Simulation summary

We ran TASK on defect complex V_O + 2 F near the heterointerface of a monoclinic HfO2(001) film on amorphous SiO2 (5.9 Å from interface 1 in m-HfO2) (remark: one site in one model; its depth differs with its charge; the same calculation in HSE06 missed its lab check) and found that its CTL (+1/0) relative to the m-HfO2 VBM is 0.60 eV, its CTL (0/-1) relative to the m-HfO2 VBM is 5.34 eV and its CTL (-1/-2) relative to the m-HfO2 VBM is 5.46 eV.